Simulation summary

formula & case & method & remark & quadrupole coupling C_Q of ¹⁷O [MHz] & field-gradient asymmetry η \\
\hline
amorphous InGaZnO4 & O atom (bonded to 1 In and 2 Ga; 3.58 Å from the defect) at an O vacancy (charge +2; the missing O was bonded to 1 In, 1 Ga and 2 Zn; nearest metals Ga at 2.0 Å, Zn at 2.1 Å, Zn at 2.2 Å, In at 2.4 Å and Ga at 3.5 Å) & DFT-r2SCAN & such values missed their lab check; a learned potential made the glass & 5.07 & 0.39 \\